r2SCAN+D3(BJ) predicts that WMo3Se4Te4 [Cm] has a direction-averaged hole mass mh (harmonic mean) of 1.038 m_e.
WC gives a (100) slab of orthorhombic SrMg₂In₆ [#71] (6.7 Å film) (remark: doubtful: the cells may differ in a second way, such as a distortion that only some of them made, so their differences needn't come from the stated change) an average DOS within approximately ±0.2 eV of the Fermi level of 0.538 states/eV per atom.
DFT-LDA predicts that a sheet of Ca2CdI6 [P-31m] (2 layers) has an ionization energy of 6.8 eV.
PBEsol+DMFT predicts that monoclinic Mn₂TiS₄ [#12] has a max. long-lived d moment (PM state) of 2.992 Bohr magnetons and a largest instantaneous d-electron local moment of 3.304 Bohr magnetons.